Simulation summary

According to r²SCAN+rVV10, Co on Hf's site in 1T-HfS2 [P-3m1] (remark: this charge state isn't settled) has a Bader charge of the Co atom in charge state -2 of 1.02 e.